Simulation summary

Within LDA, ScFe4As2 [P42/mnm] is found to have a density of states within about 0.4 eV of the Fermi level of 0.960 states/eV per atom, a spin polarisation near the Fermi level of 3.67 % and a largest spin moment on one atom of 1.435 μB.
A Rh_Au^0 center in SrRhAuGa2 [P4/nmm] (periodic cell with 30 atoms) was studied in HSE06, where its density of states within about 0.4 eV of the Fermi level equals 0.331 states/eV per atom.
Ca3Ta3WN8 [R-3m] was studied in r2SCAN, where its density of states within about 0.4 eV of the Fermi level equals 0.374 states/eV per atom.
A15 Cr3Ir was studied in BEEF-vdW, where its density of states within about 0.4 eV of the Fermi level equals 1.454 states/eV per atom.
Within PBEsol, IrAu2Zn6 [C2/m] is found to have a density of states within about 0.4 eV of the Fermi level of 0.260 states/eV per atom.
Rb2OsF6 [P-3m1] was studied in PBEsol, where its density of states within about 0.4 eV of the Fermi level equals 0.458 states/eV per atom, its spin polarisation near the Fermi level equals -99.41 % and its largest spin moment on one atom equals 1.143 μB.
Within PBEsol, HfTiSi4 [Pmma] is found to have a density of states within about 0.4 eV of the Fermi level of 0.272 states/eV per atom, a shear modulus (Hill average) of 107.9 GPa, a Young's modulus (Hill average) of 257.8 GPa, a Poisson's ratio (Hill average) of 0.194, a longitudinal speed of sound in a polycrystal of 6.722 km/s and a transverse speed of sound in a polycrystal of 4.141 km/s.
Ta substituting for Y (13-fold site) in Y6Co2Zn [Immm] (1 in 24) was studied in HSE06, where its density of states within about 0.4 eV of the Fermi level equals 0.713 states/eV per atom.